Simulation summary

We ran DFT-PBEsol on the band of the Si-O stretch of O bonded to Hf and Si (mixed with the Hf-O stretch of O bonded to Hf and Si; one mode per cell) at the reacting site before the step Hf-O-H* + ZrCl4 → Hf-O-ZrCl3* + HCl (earlier: HfCl4 binds at O-H and loses Cl as HCl, then H2O replaces the grafted group's Cl with OH, releasing HCl (three times)) on (101)-oriented alpha-cristobalite SiO₂ with 4.9 Q3 Si-OH surface sites per nm² (1.6 nm² supercell) (remark: not checked against measurements) and found that its integrated IR absorption intensity per cell, polarised along the surface normal is 250 km/mol.